crystal  symmetry  case  functional  result
hexagonal FePb  P6/mmm, no. 191  magnetic configuration: parallel  optPBE-vdW  D(E) averaged from about 0.2 eV below to about 0.2 eV above EF 0.734 states/eV per atom; degree of spin polarisation around EF -27.45 %; largest local magnetic moment (spin contribution) 2.425 μB
Sc4RhAu2Ga  R-3m  at 6 GPa  LDA  D(E) averaged from about 0.2 eV below to about 0.2 eV above EF 0.655 states/eV per atom
cubic HfFe5  F-43m, no. 216  +2% (001) biaxial strain  LDA  D(E) averaged from about 0.2 eV below to about 0.2 eV above EF 1.139 states/eV per atom; degree of spin polarisation around EF -26.89 %; largest local magnetic moment (spin contribution) 2.717 μB; MAE per atom (> 0 for easy axis) -0.028 meV per atom; magnetocrystalline anisotropy energy density (positive for an easy axis) -0.363 MJ/m³; orbital moment m_orb of the most strongly magnetic element 0.067 μB
CoAu5  P4/mmm  -  LDA  D(E) averaged from about 0.2 eV below to about 0.2 eV above EF 0.777 states/eV per atom; degree of spin polarisation around EF -66.89 %; largest local magnetic moment (spin contribution) 1.665 μB; MAE per atom (> 0 for easy axis) 0.054 meV per atom; magnetocrystalline anisotropy energy density (positive for an easy axis) 0.544 MJ/m³; orbital moment m_orb of the most strongly magnetic element 0.063 μB
trigonal Co2Ga2Ge  P-3m1, no. 164  +1% (0001) biaxial strain  BLYP  D(E) averaged from about 0.2 eV below to about 0.2 eV above EF 0.676 states/eV per atom
Zr2InN  P63/mmc  -  r2SCAN+SOC  D(E) averaged from about 0.2 eV below to about 0.2 eV above EF 0.405 states/eV per atom
RuCuCo  Pmm2  -  PBEsol  D(E) averaged from about 0.2 eV below to about 0.2 eV above EF 1.176 states/eV per atom; degree of spin polarisation around EF -38.22 %; largest local magnetic moment (spin contribution) 1.536 μB
trigonal CoAg2CuSn4  P3m1, no. 156  -  PBEsol  D(E) averaged from about 0.2 eV below to about 0.2 eV above EF 0.421 states/eV per atom